DFT results

At the r2SCAN+D3(BJ) level, the (11-20) facet of ScGa3C3 in P-6m2 (6.9 Å thin film) shows an ionization potential (IP) of 3.82 eV.

According to rSCAN, the (11-20) facet of ordered AlP0.6As0.4 in R3m (7.9 Å thin film) has an ionization potential (IP) of 5.91 eV.